Calculated properties

amorphous SiO2 with 4.1 OH per 100 Å² of surface, reaction [C4H12NSi]* + Mo(cht)(CO)3 → [C4H12NSi]Mo(cht)(CO)2* + CO (Mo(cht)(CO)3 = tricarbonyl(cycloheptatriene)molybdenum) at a full inhibitor layer of bis(dimethylamino)dimethylsilane (bound by SiMe2(NMe2)2 + H* → SiC4H12N* + C2H7N; 2.1 per nm²), less one molecule per cell,, lateral cell area 1.45 nm², under 10 Pa of gas
functional: transition-state theory on ωB97M-V//r²SCAN+rVV10
remark: not checked against measurements; a lower path may exist; from a constrained structure, not a true saddle; one patch of a glass that a learned potential made; the constraint may raise the top; the reference layer relaxed to a lower form; the slab has a lower form; with estimated vibrations
log10 of the rate constant of the reaction from the adsorbed state in s⁻¹ (250 °C): -4.9

Mo(110) surface with a 1/2 ML (2×1) oxygen overlayer in threefold sites, N atom (bonded to 2 C and Hf) of intact adsorbed HfCp(NMe2)3, adsorbed at an areal density of 0.89/nm²
functional: r²SCAN ΔSCF on r²SCAN+rVV10 geometries
remark: not checked against measurements; at best metastable, as a reacted form is lower
initial-state part of the N 1s shift (relative to N bonded to 2 C and Hf in gaseous HfCp(NMe2)3, after adding the adsorbate-free surface's work function): 1.67 eV